| compound | space group | functional | remark | magnetic moment [μB per atom] |
|---|---|---|---|---|
| lithium nickel oxide (LiNi7O8) | Cmmm | r2SCAN | the magnetic order is undecided | 0.06 |